First-principles data

When a freestanding (100)-oriented rutile SnO2 (P42/mnm) film 6 cation layers thick (ε∥ = +2% (biaxial), no surface passivation) is calculated with r2SCAN+rVV10 (remark: not checked against measurements), the bulk in-plane stress parallel to the 3.27 Å cell axis at the film's strain (negative if compressive) is 7.42 GPa, the bulk in-plane stress normal to the 3.27 Å cell axis at the film's strain (negative if compressive) is 3.62 GPa, the abs(σxy) of the bulk at equal strain (x ∥ 3.27 Å cell edge, xy = film plane) is 0.01 GPa, the in-plane surface stress τ in the direction of the 3.27 Å cell vector (positive in tension) is 4.70 N/m, the surface stress component perpendicular to the 3.27 Å axis (positive in tension) is -1.02 N/m and the absolute off-diagonal component of the surface stress tensor, with one axis along the 3.27 Å cell edge is 0.00 N/m.